Computed values

Compound  Symmetry  System  Method  net magnetization [μ_B/atom]
Ag2Cr3Se5STe  P31m  -  r²SCAN  0.17
RuCoSi2 (001)  P21  13.7-Å-thick slab  GGA-PBE  0.07